Simulation summary

We ran DFT-PBEsol on VCu2 (space group P6/mmm) and found that its elastic tensor component C13 is 78.48 GPa, its elastic tensor component C33 is 425.4 GPa, its elastic tensor component C44 is 51.12 GPa, its intraband plasma frequency ω_p (isotropic average) is 3.922 eV, its basal-plane Drude plasma energy ħω_p is 2.182 eV and its intraband plasma frequency ω_p (E ∥ c) is 6.052 eV.